Simulation summary

Task: estimate the r2SCAN molecular dynamics result for one impact of a neutral 25 eV Ar atom on Si(111):H (one H per top Si atom) after exchange of 7.8 H per nm² for F (polar angle 0°, aim 0.1 Å from highest Si, trajectory clearing F at 1.6 Å above the top by 0.10 Å and Si at the top by 0.10 Å, T<sub>slab</sub> = 0 K, depth origin at the host's highest atom, positive downward) (remark: one trajectory, not a mean).
Answer: kinetic energy of the slab (at 342.7 fs) 2.87 eV and kinetic energy of the slab (at 510.7 fs) 2.13 eV

Q: What does harmonic transition-state theory on r2SCAN+rVV10//rev-vdW-DF2 give for the MoSi<sub>2</sub>(10-11) surface reaction PH<sub>3</sub>* → PH<sub>2</sub>* + H* (hexagonal crystal structure, Si-terminated slab) (remark: the same calculation in rev-vdW-DF2 missed its lab check on barriers; the surface itself rearranges)?
A: The log10 of the backward rate constant in s⁻¹ (300 °C, per site at unit coverages) is -0.3.

Q: What does DFT (r2SCAN) give for a Ga atom (bonded to 4 O; to 5 O without the defect; 3.65 Å from the defect) at interstitial H (charge -1; as H on metal; nearest metals Ga at 1.6 Å, Ga at 2.7 Å, Zn at 3.0 Å, Zn at 3.0 Å and Ga at 3.1 Å) in amorphous oxide of Ga and Zn in the atomic ratio 2:1 (remark: not checked against measurements; a learned potential made the glass; usually not the lowest form at this charge; without the cell's charged background, about 0.2 eV higher per unit of positive charge; with the core hole its sign may differ)?
A: The initial-state Ga 1s binding-energy shift (relative to its element's mean in the defect-free film) is 0.03 eV and the initial-state Ga 1s binding-energy shift (relative to the same atom without the defect) is -0.02 eV.

Task: estimate the RPBE//rev-vdW-DF2 result for atomic Si adsorbed on Si-terminated NiSi2(111) precovered with 15.6 Si per nm² (slab cell with a surface area of 1.15 nm²) (remark: the same calculation in rev-vdW-DF2 missed its lab check on clean surfaces; the surface itself rearranges).
Answer: formation energy (against SiH4(g) and H2(g)) 0.96 eV and change in adsorption energy from the clean surface (positive if weaker) 0.94 eV

Q: What does ωB97M-V/SMD//B3LYP-D4 give for the aqueous cleavage of the Si-H bond of SiF3-H by NH2O⁻ (3 further explicit waters, etchant at 1 mol/L, associative path) (remark: this method missed its lab check; the change with temperature is unreliable)?
A: The Gibbs energy barrier at 80 °C (largest rise from the reactants or any minimum reached first, even off the path) is 51.1 kJ/mol and the log10 of the Eyring rate per bond in s⁻¹ (80 °C, 1 mol/L of etchant) is 5.3.

Task: estimate the binary-encounter-Bethe (BEB) theory on G0W0 levels//ωB97X-D3(BJ) result for gaseous SiH(NHMe) (name: hydrido(methylamido)silicon) (remark: this method missed its lab check).
Answer: peak total electron-impact ionization cross section 9.79 Å²

Q: What does r2SCAN+rVV10 give for a gain peak (mostly the C-H stretch of CH3 bonded to N; the highest in wavenumber of 3 such) in the infrared difference spectrum (after less before, reacting groups only, field normal to the surface, 20 cm-1 line width) of the step Hf(NMe2)4 → Hf(NMe2)3* + NMe2* on p(2×2)-O on Ru(0001) at a quarter monolayer in hcp hollows (1.0 nm² per periodic cell) (remark: not checked against measurements; the product may have lower forms)?
A: The infrared intensity gained (per cell, as that of one line of the same height) is 85 km/mol.

Q: What does hybrid DFT (HSE06) give for Te on O's site in bixbyite In2O3 in Ia-3 (charge +1, spin 1/2, about C1 symmetry, nucleus: In with 6 O at 2.13 to 2.22 Å, 5.51 Å from the atom with the most spin) (remark: this charge is never the stable one)?
A: The quadrupole coupling eQVzz/h of ¹¹⁵In is -107 MHz, the field-gradient asymmetry η is 0.72, the net spin on the atom (in its Voronoi cell) is 0.003 electrons, the net s spin on the atom (in its PAW sphere) is 0.002 electrons, the net p spin on the atom (in its PAW sphere) is 0.001 electrons and the net d spin on the atom (in its PAW sphere) is 0.001 electrons.

Q: What does r2SCAN with half a core hole give for an O atom (neighbours Zn at 2.13 Å (which has 4 O), In at 2.16 Å (6 O), In at 2.16 Å (5 O), In at 2.24 Å (6 O); 1.73 Å from the defect) at an O vacancy (charge +2; the missing O was bonded to 3 In and 1 Zn; nearest metals Zn at 2.0 Å, In at 2.4 Å, In at 2.5 Å, In at 2.6 Å and In at 3.3 Å) in amorphous In-Zn oxide (In:Zn = 2:1) (1 eV broadening, energy scale calibrated to ZnO's measured peak) (remark: not checked against measurements; a learned potential made the glass)?
A: The peak cross-section of the O K-edge absorption (1st of 2 peaks) is 1.29 Mb and the peak cross-section of the O K-edge absorption (2nd of 2 peaks) is 0.86 Mb.

Q: What does harmonic transition-state theory on optB88-vdW//rev-vdW-DF2 give for the reaction Ir(EtCp)(cod)* + H* → Ir(cod)* + EtCpH* on Ir(211) precovered with 5.5 H per nm² (1.82 nm² cell, EtCpH: 1-ethylcyclopentadiene, cod: 1,5-cyclooctadiene) (remark: the same calculation in rev-vdW-DF2 missed its lab check on clean surfaces' barriers; an adsorbate's ring lies on the surface, and has nearly left its metal; the barrier may be far too high, as the path may not begin at the reactant's lowest pose; the barrier may be too low, as DFT didn't follow the whole path; only an estimate, as no saddle converged; may be too fast, as any rise to the separated fragments isn't counted)?
A: The log10 of the forward rate constant in s⁻¹ (200 °C, per site at unit coverages) is -9.1, the log10 of the forward rate constant in s⁻¹ (300 °C, per site at unit coverages) is -4.7 and the log10 of the forward rate constant in s⁻¹ (400 °C, per site at unit coverages) is -1.6.

Task: estimate the r2SCAN on HSE06 geometries result for barium replacing zirconium (Ba<sub>Zr</sub>) in m-zirconium oxide (charge -1, spin 1/2, about C1 symmetry, nucleus: O with 3 Zr at 2.06 to 2.14 Å, 2.7 Å from the atom with the most spin) (remark: this charge is never the stable one).
Answer: quadrupole coupling eQVzz/h of ¹⁷O -0.47 MHz and net spin on the atom (in its Voronoi cell) 0.025 electrons

Task: estimate the DFT (r2SCAN) result for an O atom (bonded to 2 Ga and 2 Zn; 3.80 Å from the defect) at an O vacancy (charge +2; the missing O was bonded to 1 Ga and 2 Zn; nearest metals Zn at 1.9 Å, Ga at 2.4 Å, Zn at 2.4 Å, Ga at 2.7 Å and Zn at 2.8 Å) in amorphous oxide of Ga and Zn in the atomic ratio 1:1 (remark: not checked against measurements; a learned potential made the glass; without the cell's charged background, about 0.2 eV higher per unit of positive charge; with the core hole its sign may differ).
Answer: initial-state O 1s binding-energy shift (relative to its element's mean in the defect-free film) 0.89 eV and initial-state O 1s binding-energy shift (relative to the same atom without the defect) 0.54 eV

Task: estimate the ωB97X-D3(BJ) result for the TS for the abstraction Al(C<sub>2</sub>H<sub>5</sub>)<sub>3</sub> + NH<sub>2</sub> → Al(C<sub>2</sub>H<sub>4</sub>)(C<sub>2</sub>H<sub>5</sub>)<sub>2</sub> + NH<sub>3</sub> in the gas phase (along the doublet reaction coordinate).
Answer: C-H distance (breaking bond) 1.31 Å, C-H Mayer bond order (breaking bond) 0.61, N-H distance (forming bond) 1.45 Å and N-H Mayer bond order (forming bond) 0.31

Task: estimate the rev-vdW-DF2 result for an ordered monolayer of the phosphonic acid C2H7O3P (R-PO(OH)2 → RPO3H* + ½ H2, R = ethyl) on clean Ag(111) (4.63 molecules/nm², 1 per cell) (remark: not checked against measurements).
Answer: reaction energy per molecule (from the uncoated surface and the gas, negative if favourable) -1.13 eV, reaction energy per area (from the uncoated surface and the gas, negative if favourable) -5.2 eV/nm² and work function of the uncoated surface 4.77 eV

Task: estimate the PBEsol ΔSCF on r2SCAN geometries result for the boron-boron pair (B<sub>Mg</sub>–B<sub>Mg</sub>) in magnesia (MgO) in Fm-3m, no. 225 (charge 0, atom: B with 3 O at 1.49 to 1.62 Å, 1 B at 1.61 Å and 3 Mg at 2.47 to 2.51 Å, part of the defect) (remark: such values missed their lab check, which had only other elements).
Answer: core-level B 1s binding-energy shift (relative to B on Mg's site at charge +1) -3.03 eV

Q: What does HSE06 (relaxed in HSE06) give for an interstitially incorporated O<sub>2</sub> molecule in amorphous indium-zinc oxide (In:Zn molar ratio of 1:2) (averaged over sites adjacent to voids, E<sub>F</sub> at the CBM, relative to O<sub>2</sub> gas) (remark: a learned potential made the glass; not checked against measurements, and a related check on crystals missed; without dispersion)?
A: The formation energy (charge 0) is 1.48 eV.

Task: estimate the harmonic transition-state theory on rev-vdW-DF2 result for the Rh(CH<sub>2</sub>CHCH<sub>2</sub>)(CO)<sub>2</sub>* + H* → Rh(CO)<sub>2</sub>* + CH<sub>3</sub>CHCH<sub>2</sub>* step on the (100) surface of Rh (remark: this method missed its lab check on barriers; the saddle is only one stage's, and another may be higher; DFT didn't follow the whole path).
Answer: log10 of the forward rate constant in s⁻¹ (200 °C, per site at unit coverages) 5.1, log10 of the forward rate constant in s⁻¹ (300 °C, per site at unit coverages) 6.6, log10 of the forward rate constant in s⁻¹ (400 °C, per site at unit coverages) 7.6 and log10 of the backward rate constant in s⁻¹ (300 °C, per site at unit coverages) 7.0

Q: What does LAK on r2SCAN geometries give for a Zn atom (bonded to 4 O; 2.92 Å from the defect) at an O vacancy (charge 0; the missing O was bonded to 4 Zn; nearest metals Zn at 1.5 Å, Zn at 1.7 Å, Zn at 2.4 Å, Zn at 2.9 Å and Zn at 3.0 Å) in amorphous oxide of Ga and Zn in the atomic ratio 1:5 (remark: such values missed their lab check; a learned potential made the glass; includes a lasting rearrangement of the glass; the sign means little, as η is near 1)?
A: The quadrupole coupling C_Q of ⁶⁷Zn is 44.6 MHz.

Q: What does ωB97M-V/SMD//B3LYP-D4 give for the second intermediate in the aqueous cleavage of the Si-F bond of Si(SiH3)3-F (a cluster model of silicon after a halogen's etch) by water (2 further explicit waters, in pure water, associative path; at this point: adduct)?
A: The Si-F Wiberg bond order (bond to the leaving group) is 0.33, the intrinsic atomic orbital charge on the central Si is 0.73 e, the intrinsic atomic orbital charge on the leaving F is -0.65 e and the Si-O Wiberg bond order (new bond) is 0.62.

Q: What does hybrid DFT (HSE06) give for the strontium-hydrogen pair (Sr<sub>La</sub>–H<sub>i</sub>) in hexagonal lanthanum(III) oxide (charge -1, spin 1/2, about Cs symmetry, nucleus: O with 3 La at 2.32 to 2.34 Å, 1 H at 2.47 Å and 1 Sr at 2.58 Å, 2.47 Å from the atom with the most spin) (remark: this charge is never the stable one)?
A: The principal ¹⁷O hyperfine value (smallest in size) is -2.09 MHz, the principal ¹⁷O hyperfine value (middle in size) is -2.24 MHz, the principal ¹⁷O hyperfine value (largest in size) is -32.4 MHz and the core-polarization part of the isotropic ¹⁷O hyperfine coupling is 8.62 MHz.

Task: estimate the r2SCAN + Kubo-Greenwood on PBEsol geometries result for B atoms randomly occupying interstitial sites in cobalt metal (Co) in P6<sub>3</sub>/mmc, no. 194 (concentration of 12.0 per 100 lattice sites, magnetic moments initialized parallel, no lattice vibrations, isotropic average) (remark: not checked against measurements; functionals differ widely on it; from only two cells; many defects may have changed form on relaxing; a cell changed shape, which a film might not allow; this functional tends to overestimate metals' moments).
Answer: residual resistivity of one spin channel alone (spin parallel to the starting moments) 81 μΩ cm and residual resistivity of one spin channel alone (spin antiparallel to the starting moments) 240 μΩ cm

Q: What does DFT (r2SCAN) give for an O atom (bonded to 1 In, 1 Ga and 1 Zn; 3.77 Å from the defect) at an O vacancy with one H 3.6 Å away (charge -1; as H on metal; the missing O was bonded to 1 Ga and 3 Zn; the metals nearest to the vacant site are Zn at 1.2 Å, Ga at 1.6 Å, Zn at 2.4 Å, Ga at 3.0 Å and Ga at 3.5 Å) in In-Ga-Zn oxide (amorphous, 1:3:2 metal atomic ratio) (remark: such values missed their lab check; a learned potential made the glass; metals trap two of the electrons, and in HSE06 such forms are almost never as stable as charge +1)?
A: The quadrupole coupling C_Q of ¹⁷O is 4.33 MHz and the field-gradient asymmetry η is 0.26.

Task: estimate the G0W0@ωB97X-D3(BJ)//ωB97X-D3(BJ) result for gaseous BH2(NHtBu) (name: (tert-butylamino)borane).
Answer: binding energy of occupied level 1 (counted from the highest, with levels of like energy grouped) 10.1 eV, binding energy of occupied level 2 (counted from the highest, with levels of like energy grouped) 11.6 eV, binding energy of occupied level 3 (counted from the highest, with levels of like energy grouped) 12.0 eV, binding energy of occupied level 4 (counted from the highest, with levels of like energy grouped) 12.5 eV, binding energy of occupied level 5 (counted from the highest, with levels of like energy grouped) 13.1 eV and binding energy of occupied level 6 (counted from the highest, with levels of like energy grouped) 13.4 eV

Task: estimate the ωB97X-D3(BJ) result for the homogeneous gas-phase protolytic reaction between RuH<sub>2</sub>(O)F<sub>2</sub> and H<sub>2</sub> producing RuH<sub>3</sub>(O)F and HF (remark: a species has a lower, rearranged form).
Answer: Ru-H distance (new bond in the first product) 1.57 Å, Ru-H Mayer bond order (new bond in the first product) 0.89 and Hirshfeld charge on the Ru in the first product 0.62 e